AlBAs2, 2D sheet, lattice parameters set to AlBP2 values by DFT (PBEsol) → electron affinity 3.5 eV
ordered SnS0.5Te0.5, 2D sheet, biaxial strain ε∥ = +1% by LAK → electron affinity 3.3 eV
SnSSe, sheet by DFT-LDA (remark: doubtful) → electron affinity 5.7 eV
InSbSTe2, 2D sheet by DFT (PBEsol) (remark: doubtful) → electron affinity 5.3 eV
BSb, 2D sheet by r2SCAN meta-GGA → electron affinity 4.2 eV
CdBi2Se4, 2D sheet by HSE06+D3(BJ) → electron affinity 4.7 eV
GeSe, 2D sheet, biaxial strain ε∥ = -3% by DFT (PBEsol) → electron affinity 3.4 eV
PbSnBr4, 2D sheet by DFT (PBE) → electron affinity 4.3 eV